DFT results

Calculations on an inhibitor layer of (dimethylamino)trimethylsilane (bound by SiMe3(NMe2) + H* → SiC3H9* + C2H7N) on amorphous Ta2O5 with 4.7 OH per nm² (1.27 nm² cell) with optB88-vdW//r2SCAN+rVV10 (remark: r2SCAN+rVV10 missed its lab check on layers' densities and losses; one patch of a glass that a learned potential made; the slab has a lower form) yield a differential reaction energy per molecule between coverages of 0 and 0.8 nm⁻² of -1.23 eV, a differential reaction energy per molecule between coverages of 0.8 and 1.6 nm⁻² of -1.23 eV, a differential reaction energy per molecule between coverages of 1.6 and 2.4 nm⁻² of -1.23 eV, a differential reaction energy per molecule between coverages of 2.4 and 3.1 nm⁻² of -1.22 eV, a differential reaction energy per molecule between coverages of 3.1 and 3.9 nm⁻² of -0.63 eV and a differential reaction energy per molecule between coverages of 3.9 and 4.7 nm⁻² of 1.71 eV.
With rev-vdW-DF2//r2SCAN+rVV10, we obtain for an inhibitor layer of benzenethiol (bound by PhSH → C6H5* + S* + ½ H2) on bare Ru(0001) (1.57 nm² cell) (remark: r2SCAN+rVV10 missed its lab check on layers' densities and losses; the first product reacted further; this form may be reached only by further steps) a differential reaction energy per molecule between coverages of 0 and 0.6 nm⁻² of -4.74 eV, a differential reaction energy per molecule between coverages of 0.6 and 1.3 nm⁻² of -4.33 eV, a differential reaction energy per molecule between coverages of 1.3 and 1.9 nm⁻² of -4.14 eV and a differential reaction energy per molecule between coverages of 1.9 and 2.5 nm⁻² of -2.00 eV.